Calculated properties

| Formula | Symmetry | Case | Method | Remark | Result |
|---|---|---|---|---|---|
| S substituting for Al at the coincidence interface of Al3Sc(111) with Si-terminated 3C-SiC(111) | - | one solute atom per 1.16 nm², matched at 4:13 surface cells, rotated by 13.9°, SiC strained by 4.1% and 4.1% | GGA-PBEsol | the same calculation in r2SCAN missed its lab check; an idealized interface, with no sites tried inside the SiC; the conductor would break within itself first | Rice-Wang embrittlement energy per solute atom, signed negative for embrittlers and positive for cohesion enhancers, solute ending up on the Al3Sc fracture surface -0.19 eV |
| ZB indium phosphide | - | Cu_In, charge -2, no free-carrier scattering, 1e20 defects/cm³ | PBEsol (partly with r2SCAN force constants) + T-matrix and Boltzmann transport | the same calculation in r2SCAN missed its lab check on dopants that give free carriers; the defect's scattering is probably a little low; the change in the bonds probably reaches beyond the atoms calculated | lattice thermal conductivity at room temperature with a boundary scattering length of 20 nm 3.87 W/m-K; lattice thermal conductivity at room temperature with a boundary scattering length of 100 nm 8.87 W/m-K; lattice thermal conductivity at room temperature with a boundary scattering length of 1000 nm 19.0 W/m-K |
| alpha-quartz GeO2 | P3121 | vacancy of O next to a vacancy of O, charge +1, spin 1/2, about C1 symmetry, nucleus: O with 2 Ge at 1.73 to 1.76 Å, 3.47 Å from the atom with the most spin | r2SCAN on HSE06 geometries | this charge is never the stable one; in a test radical the isotropic part was over 25% off the all-electron value | ¹⁷O Fermi contact term -29.2 MHz; anisotropic ¹⁷O hyperfine coupling constant b (A∥ = a + 2b) -8.33 MHz |
| gaseous Ti(OtBu)3 | - | name: tris(tert-butoxo)titanium | ωB97X-D3(BJ) | - | shortest Ti–O bond length (central atom to ligand) 1.791 Å; longest Ti–O distance from the central atom to a ligand 1.805 Å; θ_min(O–Ti–O) 120 degrees; widest O–Ti–O angle 121 degrees |
| nitrogen incorporated in place of oxygen in an amorphous oxide of In, Ga and Zn in the atomic ratio 2:2:1 | - | at an O site originally bonded to Ga at 1.89 Å, In at 2.08 Å, In at 2.09 Å | r²SCAN | a learned potential made the glass; not checked against measurements, and a related check on crystals missed; one site in one model | trap level Et − Ev (1+/1−) 1.09 eV |
| one Ta atom on free-standing monolayer 1T-HfS2 with two S vacancies, one in each face and as close as they can be | - | where it lands, in a periodic sheet of 46 atoms | r2SCAN+rVV10 | the spin state depends on the k-mesh | absolute HOMO level on the vacuum scale, atom side -4.84 eV; LUMO level, with the atom-side vacuum level as zero -4.68 eV |
| the gas-phase abstraction NbBr5 + CH3 → NbBr4 + CH3Br | - | - | ωB97X-D3(BJ) | - | entropy of the doublet transition state relative to the separated reactants at 298 K and 1 bar -121.7 J/(mol K); ΔZPE‡ (doublet, relative to separated reactants) 8.1 kJ mol⁻¹ |
| P21/c-phase ZrO2 with 6.25% of cation sites La, 6.25% of cation sites Al and 3.12% of O sites vacant to compensate charge | - | stress-free, one quasi-random Zr28La2Al2O62 cell | HSE | - | orientationally averaged static dielectric constant, clamped cell 19.8; lowest principal low-frequency permittivity at constant strain, electronic plus ionic 17.2; intermediate principal clamped static permittivity ε^S 20.1; highest principal static relative permittivity at constant strain 22.0 |
| bare TiN(100) slab | - | reaction Ru(EtCp)2 → Ru(EtCp)* + EtCp* (Ru(EtCp)2 = bis(ethylcyclopentadienyl)ruthenium), 1.16 nm² cell | r2SCAN+rVV10 | not checked against measurements | reaction energy to the adsorbed products, relative to the separated reactants -1.98 eV |
| initially clean Ge(100)-p(2×2) with buckled dimers after adsorption of 1.6 O atoms per nm² | - | removal of one surface atom as Ge(g), 1.28 nm² cell | r2SCAN+rVV10 | not checked against measurements; a rebuilt layer, which a real surface needn't reach; an upper bound | E_rem, lowest value among the sites found, any ligands sourced from the surface 5.21 eV |
| diamond cubic silicon | Fd-3m | Ge_Si–v_Si pair, net spin 1 μB at charge +1 and 0 μB at charge 0 | HISS | the spin is unsure; a lower electronic state was found; such values missed their lab check | effective mode energy in charge state +1, one-dimensional +1/0 configuration coordinate 14 meV; Franck–Condon shift dFC in charge state 0, from the geometry of charge state +1 0.61 eV; dimensionless Huang–Rhys coupling constant S for the defect relaxing in charge state 0 from its charge +1 geometry 46; effective mode energy in charge state 0, one-dimensional +1/0 configuration coordinate 13 meV |
| Al2O3 with an amorphous structure | - | one H2O molecule, at one cell's bottleneck, centred 1.7 Å from the nearest atom of the undisturbed glass, closest contact H to O 1.87 Å, at the transition state | r2SCAN+rVV10 | a learned potential made the glass; for the intact gas, which may also react with the glass; the gas reacts beyond the saddle; a lower path may be missing | 7th highest harmonic frequency from the guest-only partial Hessian 400 cm⁻¹; 8th highest harmonic frequency from the guest-only partial Hessian 340 cm⁻¹ |
| amorphous InGaZnO4 generated with a cooling rate of 3 K/ps | - | O atom (bonded to 2 In and 2 Ga; 3.41 Å from the defect) at an O vacancy (charge +2; the missing O was bonded to 1 In, 1 Ga and 2 Zn; nearest metals Ga at 1.9 Å, In at 2.1 Å, Zn at 2.5 Å, Zn at 2.5 Å and In at 3.7 Å) | LAK on r2SCAN geometries | such values missed their lab check; a learned potential made the glass | C_Q (e²qQ/h) of ¹⁷O -2.22 MHz |
| wurtzite GaN | P63mc | O on N's site next to interstitial F, charge +1, spin 1/2, about C1 symmetry, nucleus: Ga with 4 N at 1.94 to 1.95 Å, 1.95 Å from the atom with the most spin | PBEsol on HSE06 geometries | this charge is never the stable one; the isotropic part lacks core polarization | ⁶⁹Ga isotropic hyperfine coupling -67.9 MHz; ⁶⁹Ga anisotropic hyperfine parameter b (A∥ = a + 2b) -1.37 MHz |
| SiF2I(ads) → SiFI(ads) + F(ads) on Si-terminated C54-phase TiSi2(111) | - | - | harmonic transition-state theory on RPBE//rev-vdW-DF2 | - | log10 of the rate constant of the forward reaction in s⁻¹ at 200 °C 7.3; log10 of the rate constant of the forward reaction in s⁻¹ at 300 °C 8.2; log10 of the rate constant of the forward reaction in s⁻¹ at 400 °C 8.9; log10(k_rev/s⁻¹) at 300 °C, per site at unit coverages 10.7 |
| bare Mo(110) | - | reaction Mo(PhEt)2 → C16H19Mo* + H* (by C-H scission; Mo(PhEt)2 = bis(ethylbenzene)molybdenum) at a full inhibitor layer of (dimethylamino)trimethylsilane (bound by SiMe3(NMe2) → SiC5H14N* + ½ H2; 2.0 per nm²), 1.54 nm² cell | r2SCAN+rVV10 | an unconfirmed saddle | Bader charge on the reacting C atom in the transition state -0.28 e; Bader charge on the reacting H atom in the transition state -0.20 e |
| Ti2N | P42/mnm | Si on N's site, rich limits set by the pure elements or spontaneous vacancies, ignoring other compounds | PBEsol on r2SCAN geometries | not checked against measurements | dissolution energy of Si from bulk Si (Ti-rich) 1.18 eV; dissolution energy of Si from bulk Si (N-rich) 5.59 eV |
| the gas-phase dissociative ionization e⁻ + PH2(OtBu) → PH(OtBu)⁺ + H + 2 e⁻ | - | - | r2SCAN-D4//ωB97X-D3(BJ) | not checked against measurements | Eth (thermochemical, 0 K) 10.58 eV |
| the gas-phase abstraction Ir(MeCp)(cod) + H → Ir(cyclo[CH2CH2CHCHCH2CHCHCH])(MeCp) + H2 | - | cod: 1,5-cyclooctadiene | PBE0-D3(BJ)//ωB97X-D3(BJ) | the same calculation in ωB97M-V missed its lab check on activation energies | enthalpic barrier at 298 K from infinitely separated reactants along the doublet reaction path 0.7 kJ mol⁻¹ |
| wurtzite zinc oxide | - | Rh_Zn, net spin 1 μB at charge +2 and 2 μB at charge +1 | HISS | such barriers missed their lab check, and real ones can be far lower | classical activation energy for electron capture at charge +2, from the CC diagram 0.36 eV; nonradiative electron capture barrier in the Marcus approximation, charge state +2 before capture 0.43 eV; hole capture barrier Eb (classical, CCD, initial charge state q = +1) 0.01 eV; Marcus hole-capture barrier, q = +1 0.01 eV |
| anatase TiO2(001) with a terminal hydroxyl coverage of 4.7 OH/nm² | - | reaction O-H* + (O)2TiCl2* → (O)3TiCl* + HCl (later ligand exchange; following O-H* + TiCl4 → O-TiCl3* + HCl and then O-H* + O-TiCl3* → (O)2TiCl2* + HCl; the grafted Ti is bonded to two O of the surface), 1.28 nm² cell | transition-state theory on r2SCAN+rVV10 | this method missed its lab check on barriers; may be largely strain | log10 of the rate constant in s⁻¹ at 100 °C -2.5; log10 of the rate constant in s⁻¹ at 200 °C 0.4; log10 of the rate constant in s⁻¹ at 300 °C 2.4; log10 of the rate constant in s⁻¹ at 400 °C 3.7 |
| sublimation 1/2 Mn2(C4H14NSi2)4(s) → MnC8H28N2Si4(g) (C4H14NSi2 has SMILES C[SiH](C)[N-][SiH](C)C) | - | molecular crystal, space group P-1, 1 formula unit per primitive cell | r2SCAN-D4//rev-vdW-DF2 | the same calculation in rev-vdW-DF2 missed its lab check on differences between like compounds; the crystal's bond lengths may be wrong, to judge by measurements | static-lattice sublimation energy 172.3 kJ mol⁻¹; estimated sublimation enthalpy ΔH_sub at 298 K (static ΔE_sub − 2RT) 167.3 kJ mol⁻¹ |
| Si-O cleavage by aqueous HF/HCl in a Si(OSiH3)2F-OSiH3 cluster representing SiO2 | - | 3 further explicit waters, etchant at 1 mol/L, its parts already together, associative path | ωB97M-V/SMD//B3LYP-D4 | this method missed its lab check | electronic energy of the exit-channel complex relative to the separated-reactant asymptote -45.9 kJ mol⁻¹ |
| a-In–Ga–Zn–O with cation ratio In:Ga:Zn = 1:3:6 | - | O atom (bonded to 4 Zn; 3.71 Å from the defect) at an O vacancy holding one H (charge +1; as H on metal; the missing O was bonded to 2 Ga and 2 Zn; nearest metals Ga at 1.9 Å, Zn at 2.1 Å, Zn at 2.5 Å, Ga at 3.0 Å and Zn at 3.1 Å) | r²SCAN | such values missed their lab check; a learned potential made the glass | C_Q (e²qQ/h) of ¹⁷O 2.31 MHz; electric field gradient asymmetry parameter 0.75 |